Relaxed structures from a DFT study of these cases:
- C on O's site with added H near the interface of amorphous Al2O3 on β-Ga2O3(-201)
- C on O's site near the interface of amorphous Al2O3 on β-Ga2O3(-201)

They can include metastable forms and reference structures, such as a clean host or a free molecule. Learned potentials proposed many of the starting structures, and made any amorphous part.

A periodic cell (Al48CGa60O161, charge +4), relaxed in r2SCAN:
270
Lattice="10.5862 0 0 0.3246 10.5813 0 0 0 25.3893" pbc="T T T"
Ga 6.004 8.632 0.117
Ga 3.731 6.604 0.188
Ga 9.939 2.218 0.311
Ga 7.87 0.092 0.392
Ga 1.762 4.181 0.432
O 3.439 4.808 0.839
O 5.49 6.89 0.792
O 7.652 9.024 1.036
O 1.048 2.618 1.079
O 6.28 3.957 1.146
O 0.458 5.451 1.075
O 8.444 6.055 1.146
O 4.824 9.892 1.105
O 9.64 0.421 1.163
O 3.95 1.861 1.229
O 6.712 1.364 1.28
O 2.662 7.627 1.271
O 10.53 8.439 1.304
O 1.907 10.374 1.287
O 8.906 3.308 1.443
Ga 6.521 5.812 1.967
Ga 4.403 3.7 2.071
Ga 8.755 7.962 2.149
Ga 3.265 9.214 2.118
Ga 2.149 1.535 2.189
Ga 1.093 7.116 2.201
Ga 5.138 0.727 2.385
Ga 7.335 2.833 2.453
Ga 9.45 4.885 2.456
Ga 0.312 10.044 2.589
O 5.02 5.236 3.131
O 7.203 7.269 3.127
O 2.841 3.133 3.173
O 9.954 6.654 3.24
O 3.388 0.316 3.277
O 5.577 2.455 3.337
O 7.745 4.552 3.362
O 2.119 5.988 3.441
O 4.322 8.131 3.414
O 1.549 8.769 3.376
O 0.713 0.993 3.465
O 9.321 9.388 3.47
O 6.489 10.199 3.547
O 8.374 1.735 3.65
O 10.593 3.904 3.586
Ga 3.844 6.426 3.896
Ga 6.049 8.441 3.904
Ga 10.105 2.21 4.033
Ga 1.742 4.3 4.035
Ga 7.848 0.052 4.104
Ga 3.253 0.438 5.104
Ga 9.814 6.815 5.084
Ga 5.424 2.592 5.171
Ga 7.641 4.689 5.181
Ga 1.443 8.892 5.19
O 4.935 0.914 5.763
O 7.102 3.025 5.829
O 9.325 5.159 5.766
O 0.883 7.243 5.756
O 5.906 8.565 5.82
O 3.112 9.371 5.777
O 2.13 1.64 5.916
O 10.014 2.345 5.915
O 4.27 3.795 5.904
O 1.578 4.454 5.94
O 6.487 5.891 5.902
O 3.7 6.528 5.868
O 8.661 7.981 5.922
O 7.659 0.277 6.008
O 10.86 10.105 5.95
Ga 6.249 10.202 6.706
Ga 8.364 2.007 6.771
Ga 0.626 1.048 6.939
Ga 2.722 3.16 6.89
Ga 4.94 5.339 6.855
Ga 1.957 6.181 6.888
Ga 7.14 7.356 6.935
Ga 4.13 8.254 6.923
Ga 9.322 9.489 6.914
Ga 10.386 4.103 6.969
O 9.341 0.699 7.88
O 7.526 9.187 7.878
O 0.958 2.834 7.967
O 8.801 3.449 8.005
O 5.343 7.088 7.95
O 2.605 7.653 8.008
O 4.829 9.827 7.958
O 3.799 2.135 8.145
O 3.283 4.843 8.082
O 0.476 5.581 8.055
O 1.638 0.004 8.22
O 5.957 4.274 8.157
O 8.15 6.32 8.237
O 10.332 8.458 8.206
Ga 3.361 0.459 8.765
Ga 7.631 4.633 8.825
Ga 9.851 6.773 8.795
Ga 1.455 8.893 8.762
Ga 4.624 3.457 9.07
Ga 9.293 0.752 9.701
Ga 7.474 9.236 9.703
Ga 0.728 3.107 9.818
Ga 5.103 7.299 9.81
Ga 2.814 5.308 9.873
O 7.72 1.747 10.142
O 6.119 0.172 10.27
O 0.247 1.401 10.354
O 2.45 3.55 10.359
O 4.578 5.625 10.396
O 6.813 7.708 10.381
O 9.084 9.736 10.372
O 3.186 0.661 10.626
O 10.142 4.273 10.648
O 1.707 6.476 10.648
O 9.614 7.002 10.65
O 3.995 8.513 10.643
O 1.253 9.141 10.606
O 7.427 4.821 10.701
C 6.715 1.221 10.758
O 5.071 3.008 10.755
Ga 1.316 0.32 11.558
Ga 0.204 5.835 11.709
Ga 7.827 6.687 11.677
Ga 2.41 7.944 11.69
Ga 10.078 8.735 11.685
Ga 3.47 2.502 11.769
Ga 5.592 4.6 11.813
Ga 4.484 10.043 11.815
Ga 8.628 3.876 11.885
O 1.88 1.866 12.55
Ga 6.315 1.692 12.636
O 10.716 10.303 12.59
O 9.645 2.562 12.727
O 6.254 6.16 12.667
O 8.507 8.166 12.661
O 2.782 9.656 12.681
O 4.045 4.035 12.797
O 1.248 4.738 12.828
O 9.076 5.52 12.791
O 0.647 7.593 12.806
O 5.707 8.97 12.772
O 7.609 0.333 12.863
O 4.542 1.144 12.882
O 6.956 3.436 12.937
O 3.41 6.915 12.955
Ga 9.269 0.882 13.382
Ga 0.75 3.057 13.351
Ga 2.874 5.245 13.534
Ga 5.102 7.361 13.486
Ga 7.382 9.294 13.507
Al 2.64 9.778 14.457
Al 9.109 5.664 14.625
Al 0.483 7.748 14.647
O 6.255 1.722 14.745
Al 6.976 3.394 14.95
O 4.314 10.016 14.892
Al 4.585 1.091 14.988
O 8.662 4.024 15.022
O 1.177 0.334 15.135
O 10.74 6.085 15.124
O 9.001 1.058 15.169
O 0.696 2.982 15.157
O 2.05 8.323 15.236
O 5.64 4.549 15.311
O 2.826 5.122 15.322
O 7.919 6.78 15.332
O 5.266 7.412 15.334
O 7.161 9.55 15.304
O 9.862 8.863 15.389
O 3.434 2.335 15.49
Al 6.357 6.12 15.96
Al 7.236 0.751 16.068
Al 1.714 1.777 16.096
Al 9.67 2.911 16.14
Al 3.992 3.949 16.171
Al 5.398 9.081 16.21
Al 10.437 10.459 16.16
Al 1.353 5.28 16.504
Al 8.357 8.367 16.459
O 7.634 2.567 16.657
O 5.292 0.417 16.754
O 10.55 1.532 17.061
Al 2.209 8.46 17.08
O 10.504 4.264 17.175
O 8.581 10.383 17.249
O 3.847 9.148 17.319
O 6.872 5.354 17.448
O 1.41 6.891 17.368
O 6.665 8.273 17.4
O 2.65 4.296 17.496
O 0.863 9.602 17.486
O 2.361 1.114 17.642
O 5.072 3.512 17.718
O 9.232 7.264 17.711
Al 3.872 0.263 17.943
Al 6.918 3.464 18.086
Al 8.213 5.955 18.393
Al 0.675 0.581 18.461
Al 0.254 7.419 18.712
Al 3.813 4.147 18.78
Al 7.94 0.513 18.914
Al 10.244 4.096 18.913
O 8.474 4.223 18.899
O 6.761 1.88 19.099
Al 6.661 8.311 19.19
O 9.543 0.842 19.502
O 4.444 0.455 19.624
O 10.648 5.758 19.559
O 2.14 7.922 19.599
O 4.217 5.587 19.679
O 4.958 8.362 19.745
O 0.562 2.892 19.822
O 7.52 6.822 19.765
O 7.7 9.632 19.787
O 1.305 0.145 20.006
O 3.55 2.929 20.022
O 10.322 8.574 19.962
Al 3.639 7.197 20.141
Al 5.299 2.058 20.232
Al 2.004 3.058 20.823
Al 1.311 9.1 20.826
Al 4.438 9.748 20.801
Al 0.05 1.257 20.947
O 5.889 3.709 20.913
Al 9.093 9.393 21.026
Al 5.063 5.28 21.328
Al 0.358 5.791 21.308
Al 8.007 6.411 21.43
O 1.706 4.645 21.663
O 9.279 5.175 21.84
O 4.114 6.84 21.825
O 2.961 9.399 21.787
O 5.475 1.45 21.93
O 10.591 10.224 21.878
O 1.599 1.822 21.965
O 0.941 7.292 21.999
O 8.688 7.923 22.013
O 6.429 6.197 22.098
O 5.581 9.301 22.085
O 9.513 2.155 22.187
O 8.187 10.514 22.283
Al 6.205 0.043 22.739
Al 5.66 3.105 22.724
O 4.332 4.351 22.724
Al 5.509 7.616 22.826
Al 8.939 3.679 22.88
Al 9.281 0.614 23.205
Al 2.703 4.73 23.154
O 7.242 3.665 23.465
Al 3.15 9.372 23.568
Al 1.792 1.69 23.684
Al 1.038 7.324 23.73
Al 8.664 8.188 23.766
O 6.945 7.909 24.01
O 3.103 0.498 24.102
O 2.121 3.376 24.145
O 2.258 6.091 24.221
O 4.316 8.13 24.209
O 0.275 0.988 24.335
O 9.933 6.967 24.267
O 1.565 8.913 24.254
O 5.32 2.383 24.38
O 9.803 4.047 24.413
O 9.446 9.677 24.39
O 6.266 10.468 24.502
O 8.298 1.628 24.662
Al 4.545 0.943 25.116
Al 6.869 2.845 25.1
Al 9.648 5.567 25.289
Al 0.506 9.905 25.385

A periodic cell (Al48CGa60O161, charge +4), relaxed in r2SCAN:
270
Lattice="10.5862 0 0 0.3246 10.5813 0 0 0 25.3893" pbc="T T T"
Al 0.488 9.919 0.015
Ga 5.985 8.648 0.13
Ga 3.709 6.63 0.198
Ga 9.932 2.235 0.325
Ga 7.858 0.109 0.396
Ga 1.734 4.206 0.432
O 3.416 4.828 0.833
O 5.469 6.905 0.802
O 7.631 9.045 1.044
O 1.041 2.641 1.095
O 6.267 3.979 1.143
O 0.436 5.471 1.082
O 4.795 9.909 1.113
O 9.625 0.445 1.171
O 3.928 1.884 1.231
O 8.418 6.067 1.165
O 6.699 1.382 1.277
O 2.635 7.652 1.27
O 10.508 8.459 1.306
O 1.887 10.403 1.312
O 8.894 3.337 1.442
Ga 4.378 3.724 2.048
Ga 6.498 5.831 1.983
Ga 3.232 9.231 2.143
Ga 2.13 1.564 2.227
Ga 1.068 7.136 2.211
Ga 8.733 7.982 2.163
Ga 5.113 0.724 2.371
Ga 7.337 2.849 2.437
Ga 9.421 4.907 2.489
Ga 10.878 10.073 2.608
O 4.994 5.237 3.149
O 7.174 7.29 3.135
O 2.845 3.159 3.219
O 3.377 0.364 3.313
O 5.559 2.479 3.283
O 9.924 6.671 3.253
O 7.711 4.55 3.397
O 2.099 5.994 3.425
O 4.307 8.145 3.397
O 1.521 8.784 3.376
O 0.679 1.029 3.493
O 9.296 9.409 3.462
O 10.565 3.91 3.598
O 6.462 10.232 3.562
O 8.332 1.762 3.677
Ga 3.818 6.449 3.9
Ga 6.024 8.466 3.92
Ga 7.831 0.062 4.125
Ga 10.063 2.23 4.099
Ga 1.705 4.32 4.056
Ga 5.426 2.589 5.059
Ga 9.782 6.825 5.107
Ga 3.226 0.494 5.155
Ga 7.583 4.706 5.223
Ga 1.403 8.898 5.198
O 0.867 7.233 5.738
O 3.083 9.397 5.714
O 4.936 0.984 5.833
O 9.277 5.163 5.765
O 3.688 6.531 5.843
O 5.884 8.588 5.82
O 7.024 3.036 5.926
O 1.559 4.448 5.946
O 8.633 8.002 5.93
O 10.821 10.117 5.939
O 7.653 0.26 6.008
O 2.111 1.688 5.994
O 9.943 2.371 5.973
O 6.438 5.905 5.954
O 4.43 3.643 6.232
Ga 6.264 10.204 6.757
Ga 8.3 1.973 6.893
Ga 1.907 6.193 6.949
Ga 7.112 7.402 6.95
Ga 4.072 8.303 6.899
Ga 9.283 9.511 6.946
Ga 0.572 1.045 6.964
Ga 10.308 4.128 7.008
Ga 4.871 5.469 6.975
Ga 2.6 3.219 7.056
O 4.736 9.864 7.848
O 9.367 0.689 7.908
Ga 5.315 2.815 7.856
O 2.547 7.731 7.938
O 7.475 9.187 7.931
O 0.895 2.868 8.024
O 3.125 4.988 8.009
O 0.379 5.617 8.034
O 5.286 7.139 7.968
O 8.756 3.505 8.074
O 1.604 0.031 8.218
O 8.119 6.373 8.245
O 10.303 8.484 8.197
O 3.708 2.185 8.316
O 5.903 4.441 8.311
O 6.744 1.648 8.369
Ga 1.416 8.93 8.743
Ga 3.34 0.439 8.778
Ga 9.81 6.827 8.8
Ga 7.618 4.732 8.885
C 7.203 1.686 9.639
Ga 9.063 0.779 9.742
Ga 5.111 7.243 9.836
Ga 7.253 9.286 9.81
Ga 0.656 3.033 9.875
Ga 2.963 5.108 9.874
O 5.957 10.405 10.309
O 0.075 1.362 10.413
O 2.398 3.436 10.419
O 6.829 7.594 10.396
O 8.971 9.702 10.366
O 6.554 2.317 10.486
O 4.66 5.559 10.465
O 2.974 0.64 10.589
O 1.824 6.335 10.644
O 3.931 8.418 10.578
O 1.203 9.073 10.592
O 10.123 4.265 10.686
O 9.641 6.984 10.666
O 7.42 4.862 10.782
Ga 1.268 0.232 11.533
Ga 4.616 10.008 11.536
Ga 10.057 8.72 11.621
Ga 3.295 2.36 11.714
Ga 0.285 5.824 11.673
Ga 7.859 6.747 11.737
Ga 2.431 7.886 11.66
Ga 8.655 3.947 11.941
Ga 5.684 4.763 11.873
O 4.586 1.217 12.49
Ga 6.288 1.749 12.581
O 1.796 1.77 12.628
O 4.125 3.926 12.551
O 2.82 9.615 12.618
O 10.683 10.244 12.606
O 7.532 0.43 12.659
O 8.513 8.235 12.697
O 9.597 2.582 12.764
O 1.275 4.677 12.823
O 9.1 5.565 12.828
O 6.316 6.217 12.819
O 0.67 7.552 12.763
O 5.649 8.977 12.805
O 6.936 3.457 12.945
O 3.451 6.834 12.936
Ga 9.22 0.864 13.284
Ga 0.717 3.03 13.373
Ga 2.945 5.141 13.438
Ga 7.319 9.381 13.434
Ga 5.071 7.405 13.541
Al 2.689 9.829 14.371
Al 9.128 5.699 14.648
Al 0.523 7.753 14.586
O 6.222 1.716 14.748
O 4.341 10.11 14.899
Al 6.98 3.399 14.955
O 8.665 4.053 15.037
O 1.206 0.342 15.123
O 8.987 0.977 15.083
O 0.187 6.098 15.119
O 0.698 3.001 15.178
O 2.856 5.082 15.238
O 2.088 8.361 15.168
Al 4.631 1.109 15.31
O 5.647 4.564 15.301
O 7.165 9.608 15.264
O 7.937 6.806 15.358
O 5.253 7.433 15.385
O 9.902 8.843 15.379
O 3.44 2.365 15.531
Al 7.354 0.739 15.997
Al 6.372 6.142 15.96
Al 1.71 1.78 16.098
Al 10.489 10.45 16.09
Al 9.697 2.976 16.17
Al 4.006 3.991 16.171
Al 5.404 9.094 16.238
Al 1.382 5.312 16.466
Al 8.397 8.379 16.456
O 7.664 2.556 16.636
O 5.263 0.411 16.872
O 10.527 1.529 17.024
Al 2.206 8.482 16.996
O 10.541 4.294 17.185
O 8.595 10.373 17.236
O 1.439 6.919 17.342
O 3.832 9.146 17.321
O 6.887 5.361 17.441
O 6.686 8.304 17.399
O 2.693 4.378 17.476
O 0.87 9.608 17.461
O 2.339 1.124 17.652
O 5.089 3.526 17.708
O 9.256 7.276 17.717
Al 3.81 0.232 18.021
Al 6.934 3.467 18.079
Al 8.225 5.975 18.391
Al 0.632 0.575 18.454
Al 0.293 7.443 18.716
Al 3.836 4.176 18.774
Al 7.937 0.519 18.895
Al 10.263 4.127 18.922
O 8.492 4.234 18.88
O 6.764 1.894 19.097
Al 6.661 8.329 19.191
O 9.544 0.864 19.481
O 10.663 5.78 19.564
O 2.116 7.906 19.635
O 4.419 0.47 19.671
O 4.237 5.61 19.679
O 4.951 8.386 19.745
O 0.567 2.909 19.821
O 7.518 6.836 19.762
O 7.698 9.65 19.787
O 1.295 0.146 19.994
O 3.55 2.954 20.006
O 10.315 8.593 19.963
Al 3.637 7.21 20.143
Al 5.301 2.073 20.238
Al 2.009 3.079 20.822
Al 1.299 9.108 20.841
Al 4.432 9.753 20.834
Al 0.05 1.274 20.943
O 5.887 3.724 20.916
Al 9.086 9.406 21.033
Al 5.064 5.298 21.333
Al 0.359 5.815 21.315
Al 8.004 6.429 21.432
O 1.706 4.665 21.663
O 9.277 5.191 21.835
O 4.113 6.859 21.827
O 2.949 9.413 21.803
O 5.476 1.468 21.938
O 10.584 10.245 21.877
O 1.6 1.837 21.96
O 0.919 7.315 22.02
O 8.676 7.942 22.021
O 6.428 6.213 22.103
O 5.584 9.31 22.098
O 9.512 2.174 22.185
O 8.181 10.533 22.287
Al 5.654 3.123 22.727
O 4.324 4.367 22.723
Al 6.201 0.061 22.75
Al 5.503 7.628 22.84
Al 8.935 3.697 22.883
Al 9.275 0.635 23.21
Al 2.696 4.748 23.161
O 7.237 3.683 23.464
Al 3.131 9.387 23.586
Al 1.778 1.708 23.685
Al 1.015 7.339 23.751
Al 8.65 8.203 23.778
O 6.932 7.922 24.024
O 3.087 0.516 24.105
O 2.105 3.394 24.147
O 2.243 6.108 24.225
O 4.303 8.146 24.217
O 0.264 1.007 24.342
O 9.909 6.979 24.282
O 1.546 8.931 24.269
O 5.308 2.406 24.382
O 9.793 4.066 24.417
O 9.432 9.695 24.395
O 6.246 10.487 24.51
O 8.288 1.647 24.665
Al 4.526 0.969 25.116
Al 6.859 2.864 25.101
Al 9.623 5.579 25.308

A periodic cell (Al48CGa60O161, charge +3, net moment 1 μB), relaxed in r2SCAN:
270
Lattice="10.5862 0 0 0.3246 10.5813 0 0 0 25.3893" pbc="T T T"
Al 0.474 9.916 0.015
Ga 5.978 8.645 0.135
Ga 3.699 6.62 0.212
Ga 9.905 2.231 0.322
Ga 7.838 0.11 0.399
Ga 1.723 4.196 0.443
O 3.401 4.823 0.841
O 5.458 6.906 0.803
O 7.625 9.041 1.04
O 1.01 2.633 1.085
O 0.424 5.467 1.079
O 4.789 9.917 1.109
O 9.609 0.44 1.166
O 3.913 1.881 1.24
O 6.233 3.982 1.164
O 8.407 6.075 1.157
O 6.679 1.394 1.276
O 2.625 7.652 1.277
O 10.497 8.458 1.311
O 1.87 10.396 1.305
O 8.842 3.338 1.415
Ga 6.477 5.835 1.999
Ga 4.362 3.722 2.083
Ga 3.228 9.236 2.141
Ga 2.105 1.559 2.213
Ga 1.056 7.138 2.217
Ga 8.715 7.985 2.174
Ga 5.094 0.751 2.401
Ga 7.292 2.855 2.468
Ga 9.4 4.902 2.469
Ga 10.859 10.069 2.609
O 4.971 5.259 3.142
O 7.151 7.303 3.143
O 2.794 3.159 3.179
O 9.915 6.668 3.246
O 3.345 0.346 3.294
O 5.532 2.478 3.345
O 7.695 4.573 3.375
O 2.083 5.999 3.433
O 4.289 8.155 3.413
O 1.506 8.789 3.391
O 0.662 1.024 3.485
O 9.276 9.416 3.463
O 6.456 10.226 3.538
O 8.333 1.751 3.64
O 10.541 3.906 3.58
Ga 3.802 6.454 3.921
Ga 6.005 8.481 3.948
Ga 1.686 4.32 4.049
Ga 7.807 0.073 4.129
Ga 10.047 2.226 4.09
Ga 3.204 0.482 5.13
Ga 9.783 6.812 5.098
Ga 5.374 2.609 5.178
Ga 7.574 4.702 5.204
Ga 1.396 8.906 5.214
O 4.89 0.938 5.784
O 7.049 3.033 5.846
O 9.266 5.161 5.761
O 0.854 7.245 5.756
O 5.858 8.64 5.848
O 3.061 9.412 5.778
O 1.5 4.46 5.93
O 6.422 5.901 5.934
O 3.672 6.573 5.852
O 8.62 7.988 5.887
O 10.798 10.124 5.948
O 7.647 0.274 6.01
O 2.081 1.678 5.956
O 9.917 2.35 5.962
O 4.235 3.799 5.952
Ga 6.23 10.303 6.835
Ga 0.543 1.079 6.936
Ga 8.241 1.993 6.889
Ga 2.668 3.228 6.945
Ga 4.852 5.363 6.91
Ga 1.91 6.196 6.94
Ga 7.085 7.402 6.914
Ga 4.094 8.284 6.907
Ga 9.261 9.497 6.906
Ga 10.321 4.116 6.979
O 9.302 0.716 7.946
O 7.5 9.131 7.859
O 0.914 2.87 7.987
O 8.751 3.48 8.034
O 3.126 4.99 7.976
O 0.376 5.61 8.039
O 5.299 7.105 7.952
O 2.556 7.722 7.981
O 4.752 9.823 7.994
O 1.519 0.027 8.22
O 3.678 2.157 8.203
O 5.911 4.319 8.198
O 8.095 6.377 8.238
O 10.284 8.471 8.191
O 6.409 1.312 8.355
Ga 3.237 0.442 8.723
Ga 5.234 2.786 8.841
Ga 7.611 4.702 8.8
Ga 9.793 6.807 8.799
Ga 1.393 8.903 8.761
C 6.748 0.773 9.582
Ga 7.477 9.394 9.698
Ga 9.316 0.765 9.778
Ga 0.767 3.112 9.832
Ga 2.966 5.198 9.826
Ga 5.16 7.352 9.796
O 7.636 1.633 10.259
O 0.269 1.427 10.413
O 2.481 3.51 10.396
O 4.654 5.678 10.397
O 6.846 7.833 10.399
O 9.162 9.701 10.377
O 3.106 0.623 10.579
O 10.181 4.293 10.641
O 1.817 6.384 10.637
O 4.016 8.515 10.641
O 1.276 9.104 10.622
O 5.287 2.887 10.687
O 7.462 4.864 10.68
O 9.639 6.994 10.675
Ga 1.333 0.305 11.58
Ga 3.508 2.441 11.676
Ga 5.64 4.647 11.673
Ga 0.287 5.827 11.683
Ga 7.863 6.775 11.697
Ga 2.452 7.886 11.655
Ga 10.108 8.732 11.702
Ga 4.455 10.008 11.807
Ga 6.384 1.738 11.917
Ga 8.703 3.948 11.851
O 4.748 1.095 12.491
O 1.959 1.826 12.6
O 10.709 10.321 12.6
O 7.502 0.458 12.694
O 9.669 2.602 12.719
O 4.126 3.996 12.67
O 6.316 6.141 12.666
O 8.51 8.254 12.696
O 2.8 9.627 12.695
O 6.973 3.347 12.761
O 1.281 4.702 12.833
O 9.099 5.54 12.812
O 0.682 7.559 12.791
O 5.693 8.942 12.771
O 3.455 6.875 12.95
Ga 9.194 0.919 13.267
Ga 0.798 3.017 13.366
Ga 2.945 5.177 13.472
Ga 5.145 7.325 13.487
Ga 7.329 9.421 13.461
Al 2.729 9.781 14.466
Al 6.867 3.438 14.606
Al 9.111 5.614 14.646
Al 0.531 7.696 14.626
O 4.396 10.104 14.9
O 6.298 1.788 14.969
O 8.546 3.972 15.023
O 1.245 0.309 15.14
O 9.054 0.973 15.08
O 10.756 6.035 15.123
O 0.691 2.968 15.176
O 5.639 4.584 15.225
O 2.103 8.303 15.205
O 2.844 5.08 15.27
O 7.959 6.775 15.336
O 5.307 7.419 15.334
O 7.189 9.621 15.282
Al 4.709 1.105 15.365
O 9.929 8.815 15.376
O 3.466 2.333 15.54
Al 6.403 6.114 15.944
Al 7.462 0.79 16.027
Al 1.729 1.759 16.116
Al 10.537 10.409 16.088
Al 9.648 2.881 16.199
Al 4.018 3.966 16.156
Al 5.436 9.078 16.233
Al 1.365 5.244 16.48
Al 8.413 8.39 16.464
O 5.254 0.346 16.93
O 7.957 2.396 16.927
O 10.593 1.468 17.023
Al 2.224 8.409 17.04
O 10.507 4.242 17.189
O 8.643 10.293 17.226
O 3.845 9.084 17.315
O 6.916 5.322 17.417
O 1.427 6.855 17.354
O 6.695 8.265 17.392
O 2.69 4.309 17.481
O 0.891 9.547 17.477
O 2.366 1.074 17.665
O 5.124 3.521 17.678
O 9.256 7.258 17.719
Al 3.819 0.17 18.045
Al 6.995 3.424 18.092
Al 8.211 5.97 18.395
Al 0.658 0.529 18.455
Al 0.279 7.423 18.711
Al 3.863 4.143 18.76
Al 7.951 0.544 18.856
Al 10.246 4.114 18.933
O 8.482 4.264 18.96
O 6.739 1.879 19.148
Al 6.668 8.337 19.184
O 9.555 0.847 19.476
O 10.678 5.766 19.568
O 2.135 7.901 19.619
O 4.403 0.448 19.701
O 4.246 5.586 19.672
O 4.958 8.378 19.744
O 0.563 2.904 19.834
O 7.51 6.843 19.762
O 7.708 9.661 19.761
O 1.301 0.126 20.006
O 3.559 2.941 20.009
O 10.32 8.575 19.965
Al 3.651 7.189 20.128
Al 5.293 2.053 20.268
Al 2.013 3.073 20.822
Al 1.301 9.087 20.846
Al 0.051 1.268 20.938
Al 4.426 9.73 20.851
O 5.881 3.708 20.95
Al 9.083 9.412 21.015
Al 5.064 5.283 21.341
Al 0.361 5.803 21.317
Al 8.003 6.427 21.427
O 1.709 4.657 21.67
O 9.277 5.192 21.843
O 4.118 6.849 21.816
O 2.944 9.394 21.817
O 10.577 10.24 21.874
O 5.457 1.459 21.969
O 1.603 1.831 21.963
O 0.924 7.309 22.015
O 8.669 7.945 22.012
O 6.43 6.204 22.106
O 5.587 9.297 22.105
O 9.506 2.171 22.185
O 8.174 10.53 22.281
O 4.322 4.37 22.745
Al 6.198 0.052 22.757
Al 5.649 3.117 22.754
Al 5.502 7.616 22.844
Al 8.925 3.693 22.887
Al 9.268 0.628 23.207
Al 2.69 4.739 23.173
O 7.232 3.682 23.489
Al 3.126 9.381 23.599
Al 1.773 1.699 23.689
Al 1.011 7.335 23.748
Al 8.644 8.202 23.77
O 6.928 7.914 24.027
O 3.084 0.509 24.115
O 2.099 3.385 24.155
O 2.236 6.106 24.226
O 4.297 8.137 24.216
O 0.256 0.999 24.336
O 9.905 6.977 24.273
O 1.538 8.924 24.273
O 5.304 2.4 24.404
O 9.791 4.066 24.414
O 9.426 9.688 24.39
O 6.248 10.479 24.516
O 8.278 1.636 24.66
Al 4.526 0.958 25.136
Al 6.853 2.862 25.134
Al 9.612 5.58 25.303
